When the (11-20) surface of strontium silver phosphide SrAgP in P63/mmc (8.7 Å film) is calculated with HSE06, the IP is 3.8 eV. We ran rev-vdW-DF2 on a sheet of Hf2ZrS4Te2 in C2/m (2 layers) and found that its IP is 5.1 eV.